Task: estimate the DFT-HSE06 result for the Au<sub>i</sub> defect in wurtzite AlN in P6<sub>3</sub>mc (remark: a lower state may be missing; a charge may not be stable; a further charge may be stable; this method missed its lab check).
Answer: maximum stable charge state, q<sub>max</sub> 2 e

Task: estimate the r2SCAN + spin-orbit coupling result for LaCu<sub>2</sub> in P6/mmm (remark: not checked against measurements).
Answer: A<sub>FS</sub> (sum of spin-up and spin-down) 26.9 Å⁻², Fermi velocity averaged over the Fermi surface 6.35 ×10⁵ m/s and DOS at E<sub>F</sub> 0.570 states/(eV atom)

Q: What does HSE06 (relaxed in HSE06) give for O at an interstitial site in amorphous Ga-Zn oxide (Ga:Zn = 2:1 at. ratio) (at a site where it rests at charge 0 as a peroxide ion, with O bonded to Ga at 1.89 Å, Ga at 2.00 Å, Zn at 2.45 Å, and O bonded to Zn at 1.97 Å, Ga at 2.07 Å) (remark: a learned potential made the glass; not checked against measurements, and a related check on crystals missed; one site in one model)?
A: The charge-state transition level (0/-) under the CBM is 0.97 eV, the charge-state transition level (-/2-) under the CBM is 1.92 eV, the charge-state transition level (0/2-) referenced to the VBM is 1.86 eV, the charge-state transition level (0/-) referenced to the VBM is 2.33 eV and the charge-state transition level (-/2-) referenced to the VBM is 1.39 eV.

Q: What does r2SCAN-D4//ωB97X-D3(BJ) give for gaseous WO2I⁻ (singlet, anion of: iododioxotungsten)?
A: The singlet–triplet splitting ΔE<sub>ST</sub> (triplet minus singlet, no ZPE) is 0.20 eV.

Q: What does a collision-limit estimate on CCSD(T)//PBE0-D3(BJ) give for the gas-phase reaction MgBr2 → MgBr + Br (remark: not checked against measurements)?
A: The log10 of the upper-bound first-order rate constant (s⁻¹) in the high-pressure limit at 200 °C is -27.3, the log10 of the upper-bound first-order rate constant (s⁻¹) in the high-pressure limit at 300 °C is -19.6 and the log10 of the upper-bound first-order rate constant (s⁻¹) in the high-pressure limit at 400 °C is -14.3.

Q: What does ωB97X-D3(BJ) give for gaseous CrO(OH)2Cl2?
A: The electric dipole moment is 1.48 D.

Task: estimate the DFT-PBEsol result for La on Hf's site in a stack of monoclinic HfO<sub>2</sub>(010) between Pt(111) electrodes (interface 1, 2.3 Å from the electrode's outermost plane, site with 7 O neighbours, 9.4×10¹³ per cm²) (remark: one site in one model; includes another atom's leaving its site).
Answer: electrons donated by the defect to the electrode (Bader) -0.49 and Bader charge of the La atom 1.95 e

Task: estimate the r2SCAN-D4//ωB97X-D3(BJ) result for the gas-phase ion-pair formation e⁻ + SiF3(dmp) → SiF3⁻ + dmp⁺ (rearranged) + e⁻ (dmp: 3-dimethylaminopropyl) (remark: not checked against measurements).
Answer: thermochemical threshold at 0 K 7.04 eV

Q: What does r2SCAN ΔSCF on r2SCAN+rVV10 geometries give for a surface Hf atom (bonded to 3 O and 4 F, and to O of the adsorbate; 2.1 Å below the adsorbate-free surface's top heavy atom) beside intact adsorbed acetic acid on fluorinated (-111) face of monoclinic-phase HfO<sub>2</sub> carrying 18.3 fluorine atoms per square nanometer (at a coverage of 0.76/nm²) (remark: its lab check passed, but had no case like this; the surface is metastable, as it has a lower form; a bond of the surface opens; less sure for a transition metal in a compound)?
A: The Hf 4f7/2 relative binding energy (substrate line set to zero) is 1.05 eV, the initial-state contribution to the Hf 4f7/2 core-level shift relative to the substrate peak is 0.80 eV and the screening component of the substrate-referenced hafnium 4f7/2 binding-energy shift is 0.25 eV.

Q: What does transition-state theory on r2SCAN+rVV10 give for a single Cu adatom on two layers of pseudomorphic Ta on W(110) (remark: not checked against measurements; the added element's arrangement is assumed)?
A: The k<sub>hop</sub> per path along the easiest direction (T = 25 °C) is 9.3e+06 s⁻¹, the k<sub>hop</sub> per path along the easiest direction (T = 100 °C) is 1e+08 s⁻¹, the k<sub>hop</sub> per path along the easiest direction (T = 250 °C) is 1.5e+09 s⁻¹ and the k<sub>hop</sub> per path along the easiest direction (T = 400 °C) is 6.8e+09 s⁻¹.

Q: What does DFT-r2SCAN give for the Si vacancy on Si-terminated MnP-type NiSi(011) (ideal cut, lowest-energy termination) (remark: not checked against measurements)?
A: The effective formation energy (stoichiometric bulk reference, 300 °C) is 0.59 eV.

Task: estimate the rev-vdW-DF2 result for the reaction CO* → C* + O* on Si-terminated PtSi(011) (axes b < a < c) (remark: not checked against measurements; the surface itself rearranges).
Answer: ΔE<sub>rxn</sub> (species adsorbed separately) 0.87 eV

Task: estimate the ωB97M-V//r2SCAN+rVV10 result for the reaction O-Hf(NEtMe)3* → O-Hf(NEtMe)(NMeCHMe)* + HNEtMe (hydrogen transfer between ligands; following O-H* + Hf(NEtMe)4 → O-Hf(NEtMe)3* + HNEtMe; the grafted Hf is bonded to one O and one OH of the surface) on α-cristobalite SiO<sub>2</sub>(101) surface with a single-silanol density of 4.9 nm⁻² (1.63 nm² supercell) (remark: not checked against measurements; other bonds change too).
Answer: E<sub>a</sub>,rev (from adsorbed products) 1.04 eV and energetic span δE, max(E<sub>j</sub> − E<sub>i</sub>) with state j after state i, desorption included 1.95 eV

Task: estimate the DFT-r2SCAN result for an O atom (bonded to 1 In and 2 Ga; 3.74 Å from the defect) at an O vacancy (charge +2; the missing O was bonded to 4 In; nearest metals In at 2.1 Å, In at 2.2 Å, In at 2.5 Å, In at 2.7 Å and Ga at 3.7 Å) in amorphous In-Ga oxide (In:Ga = 1:1) (remark: such values missed their lab check; a learned potential made the glass).
Answer: ¹⁷O NMR quadrupolar coupling parameter C_Q 4.45 MHz and EFG asymmetry parameter η 0.60

Q: What does r2SCAN on r2SCAN+rVV10 geometries give for a C atom (in CH3; bonded to 3 H, and to Ru of the surface) of the adsorbed product of the step Pt(MeCp)Me3 → Pt(MeCp)Me2* + Me* on (2×2)-O_hcp/Ru(0001) at θ_O = 0.25 (at a coverage of 0.99/nm²) (remark: the product may have lower forms)?
A: The Bader charge on C in the ground state is -0.28 e, the final-state partial charge on C from Bader analysis, including the charge of the core hole is -1.13 e and the number of electrons gained by the adsorbate on core-hole formation from Bader analysis, which overestimates the charge transfer is 0.70.

Task: estimate the optB88-vdW//rev-vdW-DF2 result for an overlayer of H atoms on ε-TaN(10-11) (N termination) (supercell area of 1.12 nm²) (remark: not checked against measurements).
Answer: mean reaction energy per adsorbate for forming the adlayer from H<sub>2</sub>(g), at 23.2 nm⁻² -0.34 eV